Calculations on the intermediate in the aqueous cleavage of the Ga-P bond of Ga(OH)2(H2O)-PH2 (a cluster model of GaP) by water (3 further explicit waters, in pure water, hydrolysis; at this point: with the bond whole and no new group other than water on the metal) with B3LYP-D4/C-PCM yield a Ga–P(leaving group) distance of 2.804 Å.